{"compound": "MgAu2SnS4", "space_group": "P-42m", "method": "r2SCAN meta-GGA", "density [g/cc]": 5.905, "avg. NN distance r_NN [Å]": 2.457, "a-axis length [Å]": 5.716, "c-axis length [Å]": 5.725, "mean bond length between the Au site and its 4 nearest neighbours [Å]": 2.502}
{"compound": "CoAg", "space_group": "P4/nmm", "method": "DFT (PBEsol)", "remark": "doubtful", "magnetocrystalline anisotropy energy (positive for an easy axis) [meV/atom]": -0.108}
{"compound": "C6H8F4Hg2N2", "space_group": "P-1", "method": "r²SCAN+D4", "static dielectric constant κ": 6}
{"compound": "Cs1 I2 O6 Rb1", "space_group": "#6", "method": "MACE-MPA-0+D3(BJ) (machine-learned potential)", "enthalpy of formation [eV atom⁻¹]": -1.3}
{"compound": "S6 Se2 V1 W3", "space_group": "#156", "system": "at 2 GPa", "method": "HSE03", "theoretical E_gap [eV]": 0.0}
{"compound": "cadmium zinc telluride (Cd3Zn2Te5)", "space_group": "#8", "system": "+0.8% biaxial strain parallel to (100)", "method": "r2SCAN meta-GGA", "energy relative to the unstrained structure [meV/atom]": 0.773, "direction-averaged in-plane stress σ_ip (positive for tension) [GPa]": 0.560}
{"compound": "CsRb3Pd2H8", "space_group": "P-4", "system": "at 4 GPa", "method": "SCAN", "theoretical E_gap [eV]": 3.4}
{"compound": "molybdenum vanadium telluride (MoVTe4)", "space_group": "#164", "system": "-1% biaxial strain parallel to (0001)", "method": "r²SCAN+rVV10", "max. atomic spin moment m_s [Bohr magnetons]": 1.190, "energy relative to the unstrained structure [meV/atom]": 2.326, "direction-averaged in-plane stress σ_ip (positive for tension) [GPa]": -1.433}
{"compound": "O1 Sc1 Si1", "space_group": "#166", "method": "MS1", "reciprocal of the direction-averaged inverse hole effective mass [mₑ]": 0.851, "median optical transition energy [eV]": 4.055}
{"compound": "Ge6 H16 O4 P2", "space_group": "#2", "method": "SevenNet-l3i5+D3(BJ) (machine-learned potential)", "bulk modulus B [GPa]": 19}
{"compound": "Mg2 O4 S1", "space_group": "#13", "method": "rev-vdW-DF2", "remark": "doubtful", "electron effective mass m* [mₑ]": 0.60}
{"compound": "mercury chromite", "space_group": "#141", "system": "-1% biaxial strain parallel to (100)", "method": "r2SCAN meta-GGA", "c-axis length [Å]": 8.536, "density [g/cc]": 7.554, "avg. NN distance r_NN [Å]": 2.024, "minimum first-shell distance around Hg [Å]": 2.181, "distance from Hg to its farthest first-shell neighbor [Å]": 2.187, "out-of-plane strain ε_⊥ for the (100) orientation [%]": 1.081, "observed": "unstrained HgCr2O4 (cubic F, Fd-3m): density 7540 kg/m³, or 7.54 g/cm³"}